crystal; symmetry; system; method; remark; result
the reaction MoF5* + SiH3* → MoF4* + SiH3F* on Mo(110); -; -; harmonic transition-state theory on r²SCAN+rVV10//rev-vdW-DF2; "the same calculation in rev-vdW-DF2 missed its lab check on barriers; the path may rise further; only an estimate, as no saddle converged"; "log₁₀(k1/s⁻¹), forward step, per site with θ = 1 for each adsorbed reactant, T = 200 °C 6.6; log₁₀(k1/s⁻¹), forward step, per site with θ = 1 for each adsorbed reactant, T = 300 °C 7.5; log₁₀(k1/s⁻¹), forward step, per site with θ = 1 for each adsorbed reactant, T = 400 °C 8.0; log10 of the site-normalized backward rate constant in s⁻¹ at unit coverages, 300 °C 1.2"
anatase TiO2; I41/amd; Al on Ti's site next to interstitial H, charge 0, atom: O with 1 H at 0.98 Å, 1 Al at 1.96 Å and 2 Ti at 2.10 to 2.22 Å, 1.0 Å from the defect; PBEsol ΔSCF on r²SCAN geometries; such values missed their lab check; O 1s XPS chemical shift relative to the defect-free host 1.66 eV
Ru; P63/mmc; freestanding (0001) thin film (t = 1.07 nm), 5 ML, T = 300 K, I ∥ [11-20]; RPBE on rescaled r²SCAN geometries; not checked against measurements; "ballistic Landauer conductance per unit width at μ − EF = -0.2 eV 21.8 G₀/nm; ballistic Landauer conductance per unit width at μ − EF = -0.1 eV 23.3 G₀/nm; ballistic Landauer conductance per unit width at μ − EF = +0.1 eV 25.2 G₀/nm; ballistic Landauer conductance per unit width at μ − EF = +0.2 eV 25.0 G₀/nm"
α-Al2O3; R-3c; La on Al's site, charge +2, spin 1, about C1 symmetry, nucleus: La with 10 O at 2.13 to 3.02 Å, part of the defect, 4.14 Å from the atom with the most spin; HSE06; -; "local spin population from Voronoi analysis 0.049 electrons; atomic s spin population ρs (PAW sphere) 0.005 electrons; PAW-sphere p spin population of the atom 0.030 electrons; integrated d spin density inside the atomic PAW sphere 0.014 electrons; f-electron spin density integrated over the atomic PAW sphere 0.005 electrons"
He + O system (two neutral atoms in free space); -; lowest-energy state found, μ > 0 for O(δ+) polarity; scalar-relativistic r²SCAN; -; "dipole moment at a separation of 0.25 Å -1.36 D; dipole moment at a separation of 0.3 Å -1.58 D; dipole moment at a separation of 0.35 Å -1.76 D; dipole moment at a separation of 0.4 Å -1.91 D; dipole moment at a separation of 0.45 Å -2.04 D; dipole moment at a separation of 0.5 Å -2.15 D"
gaseous InCl3(OMe2); -; name: trichloro(dimethyl ether)indium; ωB97X-D3(BJ); -; "net Hirshfeld charge on the In atom 0.56 e; least positive Hirshfeld charge at a single Cl center -0.28 e; highest Hirshfeld charge on any Cl atom -0.26 e; Hirshfeld charge on the dimethyl ether ligand 0.24 e"
amorphous InGaZnO4; -; "O atom (neighbours Ga at 1.97 Å (which has 4 O), Zn at 2.03 Å (5 O), In at 2.09 Å (5 O), In at 2.33 Å (4 O); 2.39 Å from the defect) at an O vacancy (charge 0; the missing O was bonded to 1 In, 2 Ga and 1 Zn; nearest metals In at 1.6 Å, Zn at 2.0 Å, Ga at 2.3 Å, Ga at 2.5 Å and Ga at 2.8 Å)"; r²SCAN with half a core hole; "such values missed their lab check; a learned potential made the glass"; "O K-edge onset energy relative to that of the same atom in the defect-free cell 0.09 eV; centre-of-gravity shift of the O K-edge absorption spectrum with respect to the same atom in the defect-free cell 0.49 eV"
rock-salt MgO; -; phosphorus substitutional on oxygen, charge +2, spin 1/2, about C2 symmetry, nucleus: O with 6 Mg at 2.07 to 2.14 Å, 3.24 Å from the atom with the most spin, mean of 2 alike; PBEsol on HSE06 geometries; this charge is never the stable one; "Fermi contact hyperfine coupling a_iso of ¹⁷O -3.32 MHz; axial component of the ¹⁷O hyperfine tensor, (A∥ − A_iso)/2 -2.84 MHz; ¹⁷O NQCC 0.52 MHz; local spin population from Voronoi analysis 0.017 electrons"
pristine Si(001)(2×1); -; band of the antisymmetric stretch of H bonded to two Si (one mode per cell) at the reacting site after the step Si2H6(g) → Si2H5* + H* (at the two atoms of one dimer (bare Si and bare Ge)), A_cell = 2.4 nm²; rev-vdW-DF2; "not checked against measurements; the product may have lower forms"; infrared intensity per cell for polarization perpendicular to the surface 84 km/mol
β-Si3N4; P63/m; boron substitutional on silicon paired with a boron substitutional on silicon, charge -1, spin 1/2, about Cs symmetry, nucleus: N with 2 B at 1.71 to 1.73 Å and 1 Si at 1.81 Å, with the most spin; HSE06; -; "smallest-magnitude principal value of the ¹⁴N hyperfine tensor -2.64 MHz; intermediate-magnitude principal value of the ¹⁴N hyperfine tensor -2.90 MHz; largest-magnitude principal value of the ¹⁴N hyperfine tensor 117 MHz; part of the ¹⁴N hyperfine constant a_iso due to core-electron spin polarization -40.5 MHz"
NH3 on hydroxylated monoclinic HfO2(-111) with 2.3 terminal and 2.3 bridging OH per nm²; -; adsorbed without dissociation, 0.76/nm²; r²SCAN+rVV10; -; "surface distortion energy 0.21 eV; molecular deformation energy on adsorption 0.01 eV; interaction energy between the deformed adsorbate and the deformed surface -1.69 eV; change in nonlocal dispersion energy on adsorption -0.17 eV; ΔZPVE upon adsorption 0.13 eV; maximum adsorbate vibrational wavenumber (harmonic approximation) 3573 cm^-1"
SiO2 on Si0.75Ge0.25(110) strained to Si; -; Si dangling bond (backed by three Si, a centre of the Pb family) with added F near the interface, 0.8 Å into the Si0.75Ge0.25 from interface 2; HISS; "one site in one model; the site was built around H, so may be tight; a lower structure may be missing; not checked against measurements"; "fluorine binding energy (positive when bound, relative to the free atom) for a charge-conserving reaction at q = 0 5.46 eV; energy gain upon attaching an isolated fluorine atom with the electron chemical potential at the VBM of Si0.75Ge0.25 5.45 eV; BE w.r.t. free F atom (positive = bound, midgap EF in Si0.75Ge0.25) 5.46 eV; Eb vs. free F atom (EF = Ec of Si0.75Ge0.25, > 0 if bound) 5.46 eV"
Sn(OH)3-OSn(OH)3 + 2 HF reaction (aqueous, Sn-O cleavage, SnO2 cluster model); -; route starting with metal binding of the new group, in 1 M pre-associated etchant with 3 extra explicit solvent waters; PBE0-D3(BJ)/SMD//B3LYP-D4; "this method missed its lab check; includes the metal's uptake of water; the metal may hold too few waters; forms with a further bridge, which can be much lower, were left out"; "Gibbs energy change ΔG for forming the prereaction complex from the separated reactants at 25 °C -64.6 kJ/mol; free energy of TS1 (Sn–F formation with H transfer) relative to the isolated reactants at 25 °C -54.2 kJ/mol; Gibbs free energy of the first intermediate (bond intact, new non-water ligand on the metal) relative to the separated reactants at 25 °C -111.3 kJ/mol; G(TS2) − G(separated reactants) for the Sn–F bond-forming and H-transfer step at 25 °C -72.2 kJ/mol; G_rel of intermediate 2 after coordination of a new non-water ligand to the metal and before bond cleavage (25 °C, reference: separated reactants) -136.4 kJ/mol; free energy at 25 °C of the third activated complex (cleavage of the Sn-O bond) with the separated reactants taken as zero -72.7 kJ/mol"
vacancy-compensated Ca-doped Pca2₁ Hf0.5Zr0.5O2, Ca on 6.25% of cation sites and vacancies on 3.12% of O sites; -; film orientation (111), biaxial strain 0%, alloy model: one Hf15Zr15Ca2O62 SQS, domain state: single, tensor axes: 1 = long axis, 3 = P direction from the fluorite reference; LDA; not checked against measurements; "elastic constant C11 372 GPa; elastic constant C22 378 GPa; elastic constant C33 380 GPa; elastic constant C23 135 GPa; elastic constant C13 134 GPa; elastic constant C12 162 GPa"
orthorhombic (oIII, Pca2_1) ZrO2 with 3.12% of its oxygen sites left vacant without charge compensation; -; Zr32O62 cell, single-domain (001) film at -2% equibiaxial strain, index 1 for the long axis and 3 for the direction of polarization with respect to fluorite; PBEsol; not checked against measurements; "e33 piezoelectric coefficient -1.33 C m⁻²; e31 piezoelectric coefficient -0.78 C m⁻²; e32 piezoelectric coefficient -1.81 C m⁻²; e15 piezoelectric coefficient -0.06 C m⁻²; e24 piezoelectric coefficient 0.90 C m⁻²"
Si30C10O55H30 model of organosilicate glass (SiCOH) with a methyl-to-silicon ratio of 1:3; -; reaction Si-O + H2 → Si-H + H-O of one molecule with one Si-O bond, product of attack on a representative 1.61 Å Si–O bond, attacked Si initially coordinated by 4 O, leaving O by 2 Si at 132° to that bond; r²SCAN+rVV10; the glass is a bond-switching model; "r(Si_attacked–O_leaving) 3.43 Å; Si(attacked)–H(attacking, from the molecule) distance 1.44 Å; H–H separation between the attacking and transferring atoms of the molecule 1.99 Å; distance of the transferred hydrogen atom from the leaving oxygen atom 0.97 Å"